[r2SCAN molecular dynamics] dimerized Si(100) (2×1) with a single H chemisorbed on every dimer atom, one impact of a neutral 50 eV Ar atom, incident along the normal, on a line that passes 1.92 Å from Si 1.2 Å below the top and 0.14 Å from Si 2.5 Å below the top, slab at 0 K, depths below the host's highest atom, negative above it (remark: one trajectory, not a mean): distance from the projectile to its nearest atom (at 27 fs) = 1.42 Å, distance from the projectile to its nearest atom (at 28.2 fs) = 1.38 Å, distance from the projectile to its nearest atom (at 122.5 fs) = 3.39 Å, distance from the projectile to its nearest atom (at 247.9 fs) = 2.42 Å, distance from the projectile to its nearest atom (at 373.3 fs) = 2.87 Å, distance from the projectile to its nearest atom (at 498.7 fs) = 2.61 Å
[r2SCAN molecular dynamics] fluorinated monoclinic HfO2(-111) at a coverage of 18.3 F nm⁻², one impact of a neutral 15 eV Ar atom, incident along the normal, aimed at a point 0.1 Å from the middle of the widest gap between the top atoms, on a line that passes 1.73 Å from F 1.0 Å above the top and 1.85 Å from F 0.3 Å above the top, slab at 0 K, depths below the host's highest atom, negative above it (remark: one trajectory, not a mean): distance from the projectile to its nearest atom (at 1.3 fs) = 3.43 Å, distance from the projectile to its nearest atom (at 8.9 fs) = 2.89 Å, distance from the projectile to its nearest atom (at 16.6 fs) = 2.42 Å, distance from the projectile to its nearest atom (at 24.5 fs) = 2.11 Å, distance from the projectile to its nearest atom (at 33.5 fs) = 1.89 Å, distance from the projectile to its nearest atom (at 37.7 fs) = 1.79 Å
[r2SCAN molecular dynamics] adsorbate-free W(100), one impact of a neutral 15 eV He atom, projectile launched perpendicular to the surface, aimed to miss top-layer tungsten by 1.63 Å and tungsten 1.5 Å deep by 1.06 Å, 0 K substrate, depths taken from the highest host atom, negative above it (remark: one trajectory, not a mean): distance from the projectile to its nearest atom (at 116.9 fs) = 3.49 Å
[r2SCAN molecular dynamics] graphite (0001) substrate, one impact of a neutral 5 eV Ar atom, incidence angle 60° from the surface normal, impact parameters 1.42 and 1.17 Å to two top-layer C atoms, slab at 0 K, depth measured from the topmost host atom, positive inward (remark: one trajectory, not a mean): distance from the projectile to its nearest atom (at 1.3 fs) = 3.50 Å, distance from the projectile to its nearest atom (at 15.6 fs) = 3.13 Å, distance from the projectile to its nearest atom (at 28.6 fs) = 2.79 Å, distance from the projectile to its nearest atom (at 41.6 fs) = 2.64 Å, distance from the projectile to its nearest atom (at 57.2 fs) = 2.70 Å, distance from the projectile to its nearest atom (at 65 fs) = 2.60 Å
[r2SCAN molecular dynamics] bare Pt(111), one impact of a neutral 14.3 eV Xe atom, incident at 45° from the normal, on a line that passes 1.40 Å from Pt at the top and 1.12 Å from Pt at the top, slab at 0 K, depths below the host's highest atom, negative above it (remark: one trajectory, not a mean): distance from the projectile to its nearest atom (at 89.9 fs) = 2.12 Å, distance from the projectile to its nearest atom (at 93.6 fs) = 2.09 Å, distance from the projectile to its nearest atom (at 130.5 fs) = 2.26 Å, distance from the projectile to its nearest atom (at 171.8 fs) = 3.06 Å, distance from the projectile to its nearest atom (at 232.2 fs) = 4.13 Å, distance from the projectile to its nearest atom (at 272.6 fs) = 4.82 Å